DFT results

| crystal | space group | case | method | remark | result |
|---|---|---|---|---|---|
| bond scission of adsorbed OC(O)CC(O)CF2O that gives OC(O)CC(O)CFO* and F* on copper (111) | - | - | r2SCAN+rVV10//rev-vdW-DF2 | the same calculation in rev-vdW-DF2 missed its lab check | activation energy from the adsorbed reactant 0.14 eV |
| Ru (ruthenium) | P63/mmc | jump of one solute Cr atom into a neighboring Ru vacancy, d = 2.7 Å, Δ(x, y, z) = (1, 1, 0) in fractional coordinates | RPBE + a wind-force scattering model | the same calculation in r2SCAN missed its lab check; the functionals differ widely; its sign is often wrong in transition metals | electron-wind parameter K = ρZ_wind for I ∥ jump vector, counted negative when the wind drives the atom along the electron flow 82 uOhm cm |
| the gas-phase dissociative electron attachment e⁻ + SiMeI → SiMe + I⁻ | - | - | ωB97M-V//ωB97X-D3(BJ) | not checked against measurements | thermodynamic threshold (T = 0 K) 0.14 eV |
| isolated neutral H–Ca diatomic system | - | head-on approach along the lowest potential curve found, at the stated c.m. energy | scalar-relativistic PBE0 | not checked against measurements | apsis of the collision at 1 eV 1.313 Å; apsis of the collision at 3 eV 1.182 Å; apsis of the collision at 10 eV 0.933 Å; apsis of the collision at 30 eV 0.673 Å; apsis of the collision at 100 eV 0.4436 Å; apsis of the collision at 300 eV 0.2721 Å |
| gaseous InH2Ph | - | name: dihydrido(phenyl)indium | ωB97M-V//ωB97X-D3(BJ) | - | contribution of indium 5p atomic orbitals to the molecular orbital holding the excess electron in the relaxed anion 67 %; contribution of indium 5s atomic orbitals to the molecular orbital holding the excess electron in the relaxed anion 14 %; contribution of hydrogen 1s atomic orbitals to the molecular orbital holding the excess electron in the relaxed anion 7 %; contribution of carbon 2p atomic orbitals to the molecular orbital holding the excess electron in the relaxed anion 7 %; rms radius of the added electron's orbital at the anion equilibrium geometry 2.3 Å |
| SiO2(101) surface in the α-cristobalite phase with a silanol number of 4.9 OH/nm² (single silanols) | - | etch step (*O)Si(CH3)3 + HCl(g) → *OH + SiCl(CH3)3(g) (HCl breaking the last Si-O back bond), computational cell spanning 1.63 nm² in the surface plane | r2SCAN+rVV10 | - | slab HOMO energy vs. vacuum before the reaction step -7.30 eV; lowest unoccupied level of the slab relative to the vacuum level before reaction -1.37 eV; μ_⊥(TS) − μ_⊥(initial surface) per cell, positive toward the vacuum -0.05 e Å |
| Lu1 Ni1 | Pnma | r2SCAN-optimized geometry with lattice parameters b < c < a | PBEsol + Boltzmann transport with a constant mean free path | the same calculation in r2SCAN missed its lab check; a component's sign depends on the scattering that is assumed; so anisotropic that a polycrystal's value can lie far from the mean | low-field ordinary Hall constant at 295 K for a field applied along the a direction (positive if hole-like) -0.324 ×10⁻¹⁰ m³/C; ordinary low-field Hall coefficient R_H for B ∥ b at 295 K (negative for electrons) 0.280 ×10⁻¹⁰ m³/C; low-field ordinary Hall coeff. (295 K, B ∥ c, n-type negative) 1.38 ×10⁻¹⁰ m³/C; orientation-averaged normal Hall coefficient at 295 K (low field, negative for n-type conduction) 0.444 ×10⁻¹⁰ m³/C |
| amorphous In-Ga-Zn oxide (In:Ga:Zn = 1:3:6) | - | In atom (neighbours O at 2.03, 2.11, 2.14, 2.19 and 2.41 Å; nearest metal Ga at 3.18 Å; 4.86 Å from the defect) at an O vacancy (charge +1; the missing O was bonded to 2 Ga and 2 Zn; nearest metals Ga at 1.8 Å, Zn at 2.2 Å, Zn at 2.4 Å, Ga at 3.0 Å and Zn at 3.1 Å) | r2SCAN meta-GGA | not checked against measurements; a learned potential made the glass; it may ionize in a larger cell; this method's Ga and In couplings were 30 to 70% too small in two measured radicals; the isotropic part lacks core polarization; this form is never the stable one in HSE06 | isotropic hyperfine interaction with the indium-115 nucleus 173 MHz; principal hyperfine parameter A_ii of ¹¹⁵In (smallest in magnitude) 170 MHz; principal value of A(¹¹⁵In) with the second-largest magnitude 171 MHz; ¹¹⁵In HFCC (largest-magnitude principal component) 177 MHz |